Simulation summary

r²SCAN+rVV10 predicts that the reaction Ti-O + H2 → Ti-H + H-O of one molecule with one Ti-O bond in TiO₂ in the amorphous state (at one 2.22 Å bond picked as typical, with the attacked Ti bonded to 6 O, and the leaving O to 4 Ti at angles of 101°, 109° and 141° to the bond, before the molecule comes) (remark: a learned potential made the glass) has an attacked-Ti Bader charge of 2.27 e and a net atomic charge of the leaving O from Bader analysis of -1.22 e.